Calculated properties

When Se₂O₂F₂ in C2 is calculated with hybrid DFT (HSE06), the calculated bandgap is 2.30 eV.
We ran r2SCAN+U on SrCaV2O6 in Pmc21 and found that its average Bader volume of Sr is 14.8 Å³, its average Bader volume of Ca is 11.5 Å³, its average Bader volume of V is 6.7 Å³ and its average Bader volume of O is 12.0 Å³.
We ran DFT (r2SCAN) on Y3Ir2Ge4 in C2/m and found that its ρ × λ (worst axis) is 38.8 ×10⁻¹⁶ Ω m².
When W3MoTe2Se6 in P3m1 is calculated with r2SCAN+rVV10, the mh (∥ ab) is 0.61 m_0.
We ran DFT (r2SCAN) on YAuZn in P-62m (remark: metallic, and in good metals electrons carry most of the heat) and found that its B/G is 3.20, its longitudinal wave velocity is 3.77 km/s, its transverse wave speed cT is 1.77 km/s, its mean sound speed is 1.99 km/s, its ΘD is 217 K and its glass limit of κ_lat is 0.54 W/mK.
We ran hybrid DFT (HSE06) on Li₂Sn(OH)₆·2H₂O in P2₁/c and found that its calculated bandgap is 6.33 eV.
When ZrFe₃ in R-3m is calculated with DFT (r2SCAN), the magnetization is 1.22 T and the spin polarisation P(EF) is -15 %.
When GaIrCl₆ in C2 is calculated with r2SCAN+rVV10, the mean Bader charge on gallium atoms is 1.64 e, the mean Bader charge on iridium atoms is 1.06 e and the mean Bader charge on chlorine atoms is -0.45 e.
We ran DFT (r2SCAN) on Ca₃MgIn₃ in C2/m and found that its Vzz(Mg) is 0.75 ×10²¹ V/m², its magnesium electric field gradient (EFG) asymmetry parameter is 0.89, its unsigned quadrupole coupling constant (QCC) of Mg is 3.59 MHz and its highest Mg NQR frequency is 0.967 MHz.
When Na₂SrMnBr₆ in R3 is calculated with r2SCAN+U+rVV10, the nearest-neighbour Mn–Br distance is 2.69 Å, the nearest-neighbour Na–Br distance is 2.85 Å and the nearest-neighbour Sr–Br distance is 2.99 Å.
When NbRhS₄ in Pmn2₁ is calculated with r2SCAN+rVV10, the average electron effective mass is 1.40 m_0.
We ran r2SCAN+rVV10 on C5H6Br2S5 in P-1 and found that its elastic constant C24 is 0.0 GPa, its elastic constant C25 is -0.5 GPa, its elastic constant C26 is -0.8 GPa, its elastic constant C34 is 2.1 GPa, its elastic constant C35 is -1.4 GPa and its elastic constant C36 is -0.6 GPa.
We ran DFT (r2SCAN) on Sr₃Pd₄Si₄ in Immm and found that its abs. cross section per particle volume (small sphere in water, 400–700 nm) is 32 μm²/μm³ and its abs. cross section per particle volume (small sphere in water, 700–1350 nm) is 8.6 μm²/μm³.
When Sr₂Ca₂CuCo₃O₁₂ in Pm is calculated with hybrid DFT (HSE06), the calculated bandgap is 0.00 eV.
We ran r2SCAN+rVV10 on Cu₆NbWTe₈ in P-4m2 and found that its DOS(EF) is 0.32 per eV per atom.
We ran DFT (r2SCAN) on Pd₇SbP₂ in I4/mmm and found that its n(P 3p) per atom summed over filled states is 3.5 and its centroid of the occupied P 3p PDOS (EF = 0) is -5.48 eV.